Mg2WO5 (space group Cmcm) by r2SCAN+D3(BJ)-ATM -> hole effective mass (harmonic mean over directions) 1.783 m_0